Computed values

Formula & Symmetry & Method & Remark & Result \\
\hline
tetragonal W2IrRh & I4/mmm & HSE06 & - & calculated E_gap 0.00 eV \\
tetragonal MnNi4Si2Ge4 & I-42m & HSE06 & doubtful: it includes the strain energy of another functional's geometry & formation energy -0.20 eV/atom \\